Simulation summary

Within M06-SX, W3Mo2Ru3 (Pm) (at 20 GPa) is found to have a density of states N(E) averaged over approximately E_F ± 0.2 eV of 0.503 states/eV per atom.
monoclinic CrV2TiN4 (P2/m) was studied in GGA-PBEsol, where its calculated bandgap energy equals 0.0 eV.
Within r²SCAN, monoclinic Pt2MoSe4STe (Cm) is found to have a ρ of 8.053 g/cm³, a mean nearest-neighbour distance of 2.486 angstrom, a lattice parameter along the a axis of 13.30 angstrom, a cell length b of 3.587 angstrom, a c of 8.597 angstrom and a lattice angle β of the conventional cell of 104.8 °.
When MgGeO3 (phase not stated) is measured, the formation enthalpy is -1208.3 kJ/mol (298 K). monoclinic MgGeO3 (P21/m) was studied in r2SCAN+D3(BJ), where its E_form equals -2.4 eV atom⁻¹.
In the lab, BiBaO3 (C2/m) shows a bulk modulus of 157 GPa (high-pressure X-ray diffraction). Within GGA-PBEsol, cubic BiBaO3 (Pm-3m) (external pressure of 2 GPa) is found to have a K_0 of 129 GPa.
orthorhombic La2O3 (Pnma) (+1% (100) biaxial strain) was studied in TASK, where its harmonic mean of the directional hole effective masses equals 3.337 m₀.
Within optB88-vdW, rhombohedral SnZrNi2O6 (R3) (AFM stacking of FM (0001) layers) is found to have a largest atomic spin magnetic moment of 1.438 μB.
Within r²SCAN, RbSmO2 (R-3m) (+1.5% uniaxial strain along [0001]) is found to have a net spin moment of 1.2 μB/atom.
rhombohedral Al4Ni2PtW (R3m) was studied in EAM (force field), where its softest optical mode frequency at q = 0 (negative if unstable) equals 11.52 cm⁻¹.
orthorhombic NiZnO2 (Pmmm) was studied in PBEsol+SOC, where its largest atomic spin magnetic moment equals 1.299 μB and its maximum absolute site-resolved orbital moment m_orb equals 0.135 μB.
Within GGA-PBEsol, tetragonal AlCrF6 (P4/mmm) (P4/mmm atomic arrangement with 33% mixed pairs) is found to have a calculated bandgap energy of 0.2 eV.
tetragonal Am2O2BrCl (P4mm) (+3% (100) biaxial strain) was studied in r²SCAN (remark: doubtful), where its calculated bandgap energy equals 0.0 eV.